Computed values

Formula & Symmetry & Case & Theory & Remark & Result \\
\hline
CoIr2Ni3GeSi5 & Pmm2 & - & MACE-MPA-0 (machine-learned potential) & - & E$_{form}$ -0.39 eV/atom \\
tetragonal barium tungstate & - & gallium replacing tungsten, substitution level 1/4 & HSE06 & - & calculated largest energy gap near the Fermi level 3.271 eV; calculated HOMO-LUMO gap 0.604 eV; total spin moment per cell 3 Bohr magnetons; maximum spin magnetic moment on a single atom 0.649 Bohr magnetons \\
Ga$_7$AlN$_8$ & P3m1 & carbon replacing nitrogen (site 6 of 8), with 12.5% carbon & r2SCAN & - & calculated HOMO-LUMO gap 0.000 eV \\
PbGe3Si14C2 & Pm & - & r2SCAN & - & density 3.600 g/cm3; average nearest-neighbor distance ⟨d$_{NN}$⟩ 2.245 Å; unit-cell parameter a 6.593 Å; lattice parameter b 3.787 Å; lattice parameter c 15.72 Å; conventional-cell β 98.11 ° \\
ScCr$_2$Te$_4$ (001) & C2/m & 12.2 Å thick film & r2SCAN & - & magnetic moment 1.00 μB per atom \\
SnPb$_7$S$_2$Se$_2$Te$_4$ & I4mm & - & PBEsol & - & E$_{form}$ -0.41 eV/atom \\
Rh$_4$PdAl$_5$ (110) & P4/mmm & 4.2 Å thick film & HSE06 & - & DOS within ~0.2 eV of E$_F$ 0.402 states/eV per atom \\
ZrSnS$_4$ & - & atomically thin sheet & optPBE-vdW & - & electron affinity χ 5.44 eV \\
B$_5$PAs$_3$Sb & R3m & - & r2SCAN & - & unit-cell parameter a 3.419 Å; lattice parameter c 41.92 Å; density 5.066 g/cm3; average nearest-neighbor distance ⟨d$_{NN}$⟩ 2.054 Å; minimum nearest-neighbour distance 1.955 Å \\
CaCuBi & P63mc & Sb substituting for Bi, 1 in 8 & r2SCAN & doubtful: it relaxed to a cell whose proportions differ from the given one's by over 8% & energy of substitution -0.63 eV \\
Sc$_4$GaC$_2$Sb (11$\bar{2}$0) & P$\bar{6}$m2 & 8.3 Å thick film & vdW-DF3-opt2 & doubtful: it includes the strain energy of another functional's geometry & surface energy 1.53 J/m² \\
CsPdBr$_3$ (010) & C2/m & 16.1 Å thick film & rev-vdW-DF2 & doubtful: it includes the strain energy of another functional's geometry & surface energy 0.13 J/m² \\
CrIr$_3$ & Pm$\bar{3}$m & arsenic replacing chromium, substitution level 1/8 & HSEsol & - & DOS within ~0.4 eV of E$_F$ 0.500 states/eV per atom; spin polarisation in the vicinity of the Fermi level 38.19 %; total spin moment per cell 9.838 Bohr magnetons; maximum spin magnetic moment on a single atom 2.907 Bohr magnetons \\
VIrO$_5$ & C2/c & neutral oxygen vacancy (site 2 of 3), 28-atom supercell, referenced to the pure elements & r2SCAN & - & E$_f$ 3.44 eV \\
SrRu$_2$IrGa$_4$ & R$\bar{3}$m & neutral strontium vacancy, 32-atom supercell, referenced to the pure elements & r2SCAN & - & E$_f$ 3.52 eV \\
ThHfCa$_{2}$Br$_{12}$ & Pmm2, #25 & neutral bromine vacancy defect (site 1 of 8), 32-site supercell, all Δμ = 0 relative to the elemental phases & rVV10 & - & E$_f$ 2.55 eV \\
ScRhGaAl$_4$ & P4/mmm & cadmium replacing aluminum, substitution level 1/16 & HSE06 & - & DOS within ~0.4 eV of E$_F$ 0.227 states/eV per atom \\
double perovskite NaLa$_2$RuO$_6$ & - & rhodium replacing ruthenium, substitution level 1/4 & MS0 & not the ground state; doubtful: it includes the strain energy of another functional's geometry & energy of substitution 1.48 eV \\
K2NiF4-type Ca2SiO4 & I4/mmm & Mo substituting for Si, 1 in 5 & PBEsol+DMFT & - & highest long-lived on-site d-electron moment in the paramagnetic (PM) phase 1.762 Bohr magnetons; largest instantaneous d-shell magnetic moment 2.130 Bohr magnetons \\
Ba$_5$Pt$_2$In & Fmmm & neutral barium vacancy (14-fold site), 32-atom supercell & rev-vdW-DF2 & - & DOS within ~0.4 eV of E$_F$ 0.745 states/eV per atom \\
Cd$_2$SeTe & P4/nmm & - & r2SCAN & - & DOS within ~0.4 eV of E$_F$ 0.266 states/eV per atom \\
Y$_2$Pt$_3$PdGa$_2$ & P3m1 & neutral yttrium vacancy (next to 6 Ga, 1 Pd and 7 Pt), 32-atom supercell & r2SCAN & - & average displacement of first-nearest-neighbor atoms away from the defect site -0.054 Å; largest displacement of a host atom 0.437 Å \\
titanium monotelluride & P4/nmm & atomically thin sheet, 3L & r²SCAN+D3(BJ) & - & cleaving energy 0.68 J/m² \\
CsRb$_2$K$_2$LiBi$_2$ & R$\bar{3}$m & - & mBEEF & - & average volume per atom 43.3 Å^3/atom \\